r²SCAN+rVV10 gives the etch step (*AsH)(*Cl)GaCl2 → the surface without it + GaCl3(g) (GaCl3 leaving; once the site has reacted with 3 HCl) on bare In0.5Ga0.5As(110) (1.46 nm² cell) (remark: not checked against measurements; no saddle was found; the alloy is an ordered stand-in) an activation barrier of 1.62 eV.
PBEsol gives Si substituting for Ru at the coincidence interface of RuAl(110) with Si-terminated 3C-SiC(111) (area per solute 1.64 nm², supercell with 13:20 surface cells, rotation angle 16.1°, in-plane strains in SiC of 0.8% and -1.3%) (remark: the same calculation in r2SCAN missed its lab check; an idealized interface, with no sites tried inside the SiC; includes a transfer of charge that parted faces wouldn't have) a Rice-Wang change in the work of separation per solute atom (negative if embrittling) (solute on the SiC fracture surface) of -0.57 eV.
PBEsol on HSE06 geometries predicts that Fe on Zr's site in monoclinic ZrO2 in P21/c (charge -2, spin 2, about C1 symmetry, nucleus: Zr with 7 O at 1.96 to 2.34 Å, 3.87 Å from the atom with the most spin) (remark: not checked against measurements) has a quadrupole coupling eQVzz/h of ⁹¹Zr of -21.6 MHz.
r²SCAN+rVV10 predicts that the reaction O-InMe2* + OH → O-InMe(OH)* + Me (ligand's substitution by a radical; following O-H* + InMe3 → O-InMe2* + CH4; the grafted In is bonded to one O and one OH of the surface) on OH-covered bixbyite In2O3(111), bridging OH site density 3.4 per nm² (1.78 nm² simulation cell) (remark: not checked against measurements; a barrierless path may exist; a lower path may exist) has a transition-state energy (relative to the separated reactants) of -1.22 eV and a reverse barrier (from the adsorbed products) of 0.32 eV.
HSE06 predicts that the (In_{Hf}–Sn_{Hf}) defect complex in baddeleyite-type hafnium oxide (charge 0, spin 1/2, about C1 symmetry, nucleus: Hf with 7 O at 2.04 to 2.22 Å, 2.22 Å from the atom with the most spin) (remark: a lower, rearranged state exists; the isotropic part lacks core polarization) has a principal ¹⁷⁷Hf hyperfine value (smallest in size) of -14.0 MHz, a principal ¹⁷⁷Hf hyperfine value (middle in size) of -14.9 MHz and a principal ¹⁷⁷Hf hyperfine value (largest in size) of -16.6 MHz.
PBEsol on HSE06 geometries predicts that an O vacancy (charge +1; spin moment 1 μB; 4.7 Å into the amorphous Si4O5N2 from the interface; nearest its centre are H at 0.8 Å, Si at 1.9 Å and N at 2.5 Å) in a stack of Si4O5N2 on Si(001) (remark: atoms' shifts narrowly missed their lab check; one small model of the interface; atoms move off their sites; a bond of the stack has broken) has an initial-state O 1s binding-energy shift caused by the defect (one atom 3.1 Å from the defect's centre) of -0.16 eV, an initial-state O 1s binding-energy shift caused by the defect (one atom 3.2 Å from the defect's centre, the lower in value of 2 sorts there) of 0.20 eV, an initial-state O 1s binding-energy shift caused by the defect (one atom 3.2 Å from the defect's centre, the higher in value of 2 sorts there) of 0.99 eV, an initial-state Si 2p binding-energy shift caused by the defect (one atom 3.3 Å from the defect's centre) of 0.20 eV, an initial-state O 1s binding-energy shift caused by the defect (one atom 3.6 Å from the defect's centre) of 0.13 eV and an initial-state Si 2p binding-energy shift caused by the defect (one atom 3.7 Å from the defect's centre, the lower in value of 2 sorts there) of 0.13 eV.
TASK on r²SCAN geometries predicts that GaSb (F-43m) with C on 3.12% of the Sb sites (5.5×10²⁰ cm⁻³) (periodic array of neutral dopants, at the undoped r2SCAN+rVV10 lattice, no spin-orbit coupling) (remark: not checked against measurements) has a number of free holes per dopant of 1.
HSE06 on r²SCAN geometries gives an O atom (bonded to 2 In and 1 Ga; 2.44 Å from the defect) (the higher in coupling of 2 such) at interstitial H (charge -1; as H on metal; nearest metals In at 2.0 Å, In at 2.1 Å, In at 2.1 Å, In at 2.4 Å and In at 4.0 Å) in amorphous In-Ga oxide (In:Ga = 3:1) (remark: such values missed their lab check; a learned potential made the glass; usually not the lowest form at this charge) a quadrupole coupling C_Q of ¹⁷O of 5.31 MHz.
BEEF-vdW on rev-vdW-DF2 geometries gives an ordered monolayer of the thiol C6HF5S (R-SH → RS* + H*, R = pentafluorophenyl, H* on a surface anion) on uncovered (10-10) surface of hexagonal wurtzite-type ZnO (remark: not checked against measurements; a small difference, which magnifies errors) a reaction energy per added molecule (on going from 2.39 to 2.98 per nm², negative if favourable) of -2.1 eV and a reaction energy per added molecule (on going from 2.98 to 3.98 per nm², negative if favourable) of -1.5 eV.
HSE06 predicts that the point defect Ag_{Ga} in hexagonal gallium nitride (charge +1, spin 3/2, about C3v symmetry, nucleus: N with 3 Ga at 1.95 to 1.96 Å and 1 Ag at 2.14 Å, 2.14 Å from the atom with the most spin, mean of 4 alike) has a principal ¹⁴N hyperfine value (smallest in size) of 0.62 MHz, a principal ¹⁴N hyperfine value (middle in size) of 0.86 MHz, a principal ¹⁴N hyperfine value (largest in size) of 23.1 MHz and a core-polarization part of the isotropic ¹⁴N hyperfine coupling of -8.81 MHz.
LAK ΔSCF on r²SCAN geometries gives an In atom (neighbours O at 2.05, 2.07, 2.09 and 2.11 Å; nearest metal Zn at 2.83 Å; 2.69 Å from the defect) at interstitial H (charge +1; as a hydroxyl; nearest metals Ga at 2.3 Å, In at 2.6 Å, In at 2.7 Å, In at 2.9 Å and In at 2.9 Å) in a-In–Ga–Zn–O with cation ratio In:Ga:Zn = 2:3:1 (remark: not checked against measurements; a learned potential made the glass; without the cell's charged background, about 0.2 eV higher per unit of positive charge) a core-level In 3d binding-energy shift (relative to its element's mean in the defect-free film) of 0.08 eV.
HSEsol gives the (Al_{Si}–P_{Si}) defect complex in zircon-type ZrSiO4 (ground-state configuration in each charge state) (remark: the pair may not be bound; not checked against measurements) a relaxation volume (charge -2, Fermi level at the valence band top) of 10.4 Å³, a relaxation volume (charge -2, Fermi level at the conduction band bottom) of 2.3 Å³, a slope of the formation energy with tensile biaxial strain in the (001) plane (charge -2, Fermi level at the valence band top) of -67 meV/%, a slope of the formation energy with tensile strain under uniaxial stress along [100] (charge -2, Fermi level at the valence band top, minimum over orientations) of -41 meV/% and a slope of the formation energy with tensile strain under uniaxial stress along [100] (charge -2, Fermi level at the valence band top, maximum over orientations) of -22 meV/%.
rev-vdW-DF2 predicts that the reaction NiCp2(g) + H2(g) → Ni(s) + 2 CpH(g) (remark: this method missed its lab check, putting depositions too far uphill) has an electronic reaction energy of -0.91 eV, a reaction free energy with each gas at 1 bar (200 °C) of -0.89 eV, a reaction free energy with each gas at 1 bar (300 °C) of -0.92 eV and a reaction free energy with each gas at 1 bar (400 °C) of -0.94 eV.
rev-vdW-DF2 predicts that CH2NH adsorbed on Al/Cu-terminated η2-CuAl(001) (axes b < c < a) has a shortest bond from adsorbate C to surface Al of 2.06 Å, a shortest bond from adsorbate N to surface Al of 1.99 Å, a C-H bond length within the adsorbate of 1.10 Å, a C-N bond length within the adsorbate of 1.51 Å and a N-H bond length within the adsorbate of 1.03 Å.
RPBE on r²SCAN+rVV10 geometries gives a shorted capacitor of tetragonal (P4mm) KNbO3 (001) between Ir(001) electrodes (16 cation planes thick, ending in NbO2 below and KO above, fcc Ir strained to fit the film, abrupt single-domain model, polarized toward the top interface, reached by spontaneous reversal from the opposite polarity) (remark: not checked against measurements; sensitive to the k-mesh; a band edge is near the Fermi level in r2SCAN+rVV10, so carriers may spill into the film) an out-of-plane electric field in the film (negative if it opposes the polarization) of -0.9 MV/cm.
RPBE on rescaled r²SCAN geometries gives an unsupported 0.57-nm-thick nanosheet with (001) faces, made of tetragonal tantalum phosphide in I4_1md, no. 109 (4 atomic planes, different top and bottom terminations (top: Ta), ordered array of 9 N adatoms per nm² on the upper surface, at 300 K, current flow in the poorer-conducting in-plane ⟨100⟩ direction) (remark: not checked against measurements) a ballistic conductance per width (Fermi level shifted by -0.2 eV) of 4.79 G₀/nm, a ballistic conductance per width (Fermi level shifted by -0.1 eV) of 5.57 G₀/nm, a ballistic conductance per width (Fermi level shifted by +0.1 eV) of 4.25 G₀/nm and a ballistic conductance per width (Fermi level shifted by +0.2 eV) of 3.62 G₀/nm.
optB88-vdW on rev-vdW-DF2 geometries gives an ordered monolayer of the thiol C11H25NS (R-SH → RS* + H*, R = 11-aminoundecyl, H* on a surface anion) on unfunctionalized AlN(10-10) (2.59 molecules/nm², 2 per cell) (remark: this kind of calculation missed its lab check; such changes were mostly too negative) a change in work function on coating (the step in the vacuum level, with no band bending) of -1.43 eV.
TASK on r²SCAN geometries predicts that anatase TiO2 (I41/amd) with a 3.12% Ge fraction on the Ti sublattice (9.1×10²⁰ cm⁻³) (neutral dopants arranged periodically, fixed undoped r2SCAN cell, without spin-orbit interaction) (remark: not checked against measurements) has a band velocity relative to the undoped band's (corrected for the array's band folding, conduction band, at the level that one electron per dopant would reach) of 0.97, a spectral weight kept by the unfolded band (conduction band, at the level that one electron per dopant would reach) of 92 %, a share of the band on Ge (conduction band, at the level that one electron per dopant would reach) of 0.0 % and a share of the band on the replaced atom before doping (conduction band, at the level that one electron per dopant would reach) of 3.0 %.
TASK gives the oxygen interstitial (O_i) in the vicinity of the monolayer MoS2/a-HfO2 interface (0.1 Å into the monolayer MoS2 from interface 1, bonded to 1 S at charge 0, bonded to 1 H + 1 Hf at charge -2) (remark: one site in one model; one charge is only metastable; the same calculation in HSE06 missed its lab check) a transition level above valence band of monolayer MoS2 (0/-1) of 1.95 eV.
LAK on r²SCAN geometries predicts that a Ga atom (bonded to 5 O at 1.86 to 2.02 Å) (the highest in coupling of 3 such) in amorphous In-Ga-O with In:Ga = 1:5 (no defects, quench #7) (remark: such values missed their lab check; a learned potential made the glass) has a quadrupole coupling C_Q of ⁷¹Ga of 13.4 MHz.
r²SCAN on PBEsol geometries predicts that randomly distributed substitutional Sn on Si sites in orthorhombic titanium disilicide in Fddd, no. 70 (6.2 defects per 100 lattice sites, i.e. 9% of the Si sublattice) has a rough share of the projected density of states at the Fermi level (on Ti) of 80 %, a rough share of the projected density of states at the Fermi level (on Si) of 15 % and a rough share of the projected density of states at the Fermi level (on Sn) of 5 %.
HSE06 on r²SCAN+rVV10 geometries predicts that an anatase-type TiO2–HfO2 superlattice with (001) stacking (fully relaxed C2/c cell, repeat of 2 + 1 cation layers) (remark: not checked against measurements) has a calculated band gap of 3.9 eV.
r²SCAN ΔSCF on r²SCAN+rVV10 geometries gives an N atom (in C11H24HfN3, which has no bond to the surface; bonded to H, 2 C and Hf; donating 2 H bonds to O) of reacted HfCp(NMe2)3 (turned into C11H24HfN3 (with H from the slab, with no bond to the surface)) on TiN(111) with a mixed O/OH termination (O:OH = 2:1) filling all sites of the next N layer (surface concentration Γ = 0.62 nm⁻²) (remark: not checked against measurements; an idealized termination; other products may be lower) an initial-state part of the N 1s shift (relative to N bonded to 2 C and Hf in gaseous HfCp(NMe2)3, a mean over 3 such atoms, after adding the adsorbate-free surface's work function) of 3.13 eV.
r2SCAN gives a pair of substitutional manganese (replacing copper) and interstitial oxygen atoms in tetragonal copper dialuminide in I4/mcm, no. 140 (θ phase, 96-atom host supercell) (remark: not checked against measurements; the functionals find different magnetic states; only an order of magnitude, with no vibrational entropy) a log10 of the equilibrium pairing constant (the pairs' concentration over the product of the lone atoms', all per host atom, in dilute solution at 100 °C) of 2.4 and a log10 of the equilibrium pairing constant (the pairs' concentration over the product of the lone atoms', all per host atom, in dilute solution at 400 °C) of 1.9.